At the DFT (PBE) level, Ni2VAl (Fm-3m) shows a mean atomic volume of 12.2 Å3/atom.